With DFT (r2SCAN), we obtain for CaPtAuIn2 in #129 a D(EF) with spin-orbit interaction of 0.47 per eV per atom.
With DFT (r2SCAN), we obtain for HfTa2Fe9 in #166 a D(EF) with spin-orbit interaction of 0.54 per eV per atom and an atomisation energy per atom including spin-orbit effects of 5.28 eV per atom.
Calculations on Nb6FeSn2 in #189 with DFT (r2SCAN) yield a D(EF) with spin-orbit interaction of 0.62 per eV per atom.
With DFT (r2SCAN), we obtain for CaSn4 in #74 a D(EF) with spin-orbit interaction of 0.43 per eV per atom.
Calculations on YHf4Ru5 in #123 with DFT (r2SCAN) yield a D(EF) with spin-orbit interaction of 0.22 per eV per atom and an atomisation energy per atom including spin-orbit effects of 6.65 eV per atom.
Calculations on Hf3In3Al2 in P-62m with DFT (r2SCAN) yield a D(EF) with spin-orbit interaction of 0.34 per eV per atom.
Calculations on SrHfSb2 in #160 with r²SCAN+rVV10 yield a D(EF) with spin-orbit interaction of 0.21 per eV per atom.
Calculations on Ca2LaSnN in P4/mmm with DFT (r2SCAN) yield a D(EF) with spin-orbit interaction of 0.02 per eV per atom.
With DFT (r2SCAN), we obtain for Hf3Fe2Zn3 in #189 a D(EF) with spin-orbit interaction of 0.54 per eV per atom and an atomisation energy per atom including spin-orbit effects of 4.09 eV per atom.
Calculations on Sc6Ir5Ag in #71 with DFT (r2SCAN) yield a D(EF) with spin-orbit interaction of 0.40 per eV per atom.
Calculations on AuZn12Ga6 in #148 with DFT (r2SCAN) yield a D(EF) with spin-orbit interaction of 0.30 per eV per atom.
With DFT (r2SCAN), we obtain for Rh5Sn3 in #65 a D(EF) with spin-orbit interaction of 0.58 per eV per atom.
Calculations on Sc2HfZrO in #123 with DFT (r2SCAN) yield a D(EF) with spin-orbit interaction of 0.85 per eV per atom and an atomisation energy per atom including spin-orbit effects of 5.69 eV per atom.
With r²SCAN+rVV10, we obtain for ThReBr in #164 a D(EF) with spin-orbit interaction of 0.49 per eV per atom.
With DFT (r2SCAN), we obtain for VW14Mo in #65 a D(EF) with spin-orbit interaction of 0.35 per eV per atom.
Calculations on Ba3Au4Ga2 in #12 with DFT (r2SCAN) yield a D(EF) with spin-orbit interaction of 0.57 per eV per atom.